First-principles data

Q: What does MS0 give for Pt₃Ni₃GeSi₂ in No. 119?
A: The DOS near E_F (about ±0.2 eV) is 0.317 states/eV per atom.

Q: What does HSE06 give for MoVS₃Se in No. 6 (with the lattice vectors of HfVS₃Se)?
A: The DOS near E_F (about ±0.2 eV) is 0.317 states/eV per atom.

Q: What does r²SCAN give for UCuP₂ in No. 139 ((001)-plane biaxial strain: +3%)?
A: The DOS near E_F (about ±0.2 eV) is 0.649 states/eV per atom, the spin polarization around the Fermi energy is 61.22 % and the maximum site-projected spin moment is 1.869 Bohr magnetons.

Q: What does AM05 give for AuIn₂SnBi in No. 156?
A: The DOS near E_F (about ±0.2 eV) is 0.502 states/eV per atom.

Q: What does r²SCAN give for Ti₃Cr₃C₄ in No. 156?
A: The DOS near E_F (about ±0.2 eV) is 0.419 states/eV per atom, the spin polarization around the Fermi energy is 39.30 % and the maximum site-projected spin moment is 2.646 Bohr magnetons.

Task: estimate the AM05 result for Ta₅WCo₄ in No. 123 (with the lattice vectors of Ta₅WMo₄).
Answer: DOS near E_F (about ±0.2 eV) 0.912 states/eV per atom, spin polarization around the Fermi energy 26.67 % and maximum site-projected spin moment 1.535 Bohr magnetons

Q: What does PBEsol give for Pd₅ZnBi in No. 123 ((001)-plane biaxial strain: +2%) (remark: doubtful)?
A: The DOS near E_F (about ±0.2 eV) is 0.605 states/eV per atom and the strain-induced change in total energy is 4.293 meV/atom.

Q: What does HSE06 give for DyAgCu₄ in No. 216 (remark: doubtful: the run may have ended in a false, metastable or unconverged electronic or spin state)?
A: The DOS near E_F (about ±0.2 eV) is 0.687 states/eV per atom, the spin polarization around the Fermi energy is -25.00 % and the maximum site-projected spin moment is 4.513 Bohr magnetons.

Task: estimate the PBEsol result for Pd₂Pb in No. 194 ((0001)-plane biaxial strain: -1%) (remark: doubtful: the average over energy may be far from the value at the Fermi level itself, and can even change the other way).
Answer: DOS near E_F (about ±0.2 eV) 0.484 states/eV per atom

Task: estimate the r2SCAN+SOC result for Ru₅Pt₄ in No. 139.
Answer: DOS near E_F (about ±0.2 eV) 0.855 states/eV per atom

Task: estimate the vdW-DF-cx+SOC result for CsCl-type plutonium selenide.
Answer: DOS near E_F (about ±0.2 eV) 1.877 states/eV per atom, maximum site-projected spin moment 5.211 Bohr magnetons and maximum on-site orbital magnetic moment (absolute value) 2.178 Bohr magnetons

Task: estimate the r2SCAN-L result for Sc5PSe4 in I4/m (-0.8% uniaxial strain along [100]).
Answer: DOS near E_F (about ±0.2 eV) 0.510 states/eV per atom

Task: estimate the WC result for Ir₂Ni₃ in No. 139.
Answer: DOS near E_F (about ±0.2 eV) 1.552 states/eV per atom

Task: estimate the OFR2 result for rock salt scandium(III) nitride ((110)-plane biaxial strain: -0.75%).
Answer: DOS near E_F (about ±0.2 eV) 0.016 states/eV per atom, strain-induced change in total energy 2.175 meV/atom and mean in-plane stress σ_∥ (positive = tensile) -3.797 GPa

Task: estimate the TM result for Mn₂Au₃ in No. 139 ((001)-plane biaxial strain: +2%).
Answer: DOS near E_F (about ±0.2 eV) 0.388 states/eV per atom, spin polarization around the Fermi energy -20.22 % and maximum site-projected spin moment 3.908 Bohr magnetons

Q: What does PBEsol give for TiPtGe₂ in No. 26 (+3% [010] uniaxial strain)?
A: The DOS near E_F (about ±0.2 eV) is 0.660 states/eV per atom, the strain-induced change in total energy is 4.845 meV/atom and the uniaxial stress (+ tensile, − compressive) is 2.185 GPa.